r2SCAN + T-matrix and Boltzmann transport predicts that Gd on Ga's site in ZnInGaO4 (R3m) (ordered model, neutral, 1e20 defects/cm³, averaged over directions) (remark: this method missed its lab check; the real, disordered material conducts heat much less well) has a lattice thermal conductivity at 300 K (with only the defect's mass change) of 21.8 W/(m K) and a lattice thermal conductivity at 300 K (with only the defect's force-constant change) of 21.5 W/(m K).

PBEsol (partly with r2SCAN force constants) + T-matrix and Boltzmann transport gives the point defect Cr_i in 4H-SiC (4H polytype, charge +1, 1 unpaired electron, no free-carrier scattering, 1e20 defects/cm³, averaged over directions) (remark: the same calculation in r2SCAN missed its lab check on dopants that give free carriers; the defect's scattering is probably a little low; leaves out scattering by the defect's spin or reorientation) a lattice thermal conductivity at 300 K (with only the defect's force-constant change, as if it had no mass) of 312 W/(m K).

PBEsol (partly with r2SCAN force constants) + T-matrix and Boltzmann transport gives the point defect Li_i in cubic diamond (C) (neutral, 1 unpaired electron, 1e20 defects/cm³) (remark: the same calculation in r2SCAN missed its lab check; leaves out scattering by the defect's spin or reorientation; from a small supercell, whose images affect the defect strongly) a lattice thermal conductivity at 300 K (free paths limited by boundaries to 20 nm) of 65.9 W/(m K), a lattice thermal conductivity at 300 K (free paths limited by boundaries to 100 nm) of 188 W/(m K) and a lattice thermal conductivity at 300 K (free paths limited by boundaries to 1000 nm) of 443 W/(m K).

r2SCAN + T-matrix and Boltzmann transport predicts that the point defect Mg_i in AlN (neutral, 1e20 defects/cm³) (remark: this method missed its lab check) has a lattice thermal conductivity at 300 K (perpendicular to c) of 128 W/(m K) and a lattice thermal conductivity at 300 K (along c) of 113 W/(m K).